DFT results

With DFT-r2SCAN, we obtain for the (50-53) twin boundary in WC-type TaN (remark: not checked against measurements; a lower structure may exist; the cut leaves faces that lie above the crystal's plain ones) a work of separation of 3.89 J/m².